rev-vdW-DF2 run on bare Mo(110) surface, band of the symmetric Mo-N stretch of N bonded to two C and two Mo (mixed with the motion of the slab's own bonds; one mode per cell) at the reacting site before the step NMe2* → NMe* + CH3* (earlier: NMe2 is adsorbed alone), cell covering 1.1 square nanometres (remark: such values missed their lab check in r2SCAN+rVV10) finished: harmonic vibrational frequency = 313 cm-1